Simulation summary

We ran r²SCAN on Al_Ga close to the interface of the a-SiO2/a-InGaZnO4 heterostructure, model no. 2 (distance from interface 1 into the amorphous InGaZnO4: 4.1 Å) (remark: one site in one model; shallow levels aren't counted) and found that its stable charge across the gap of amorphous InGaZnO4 is 0.00 e.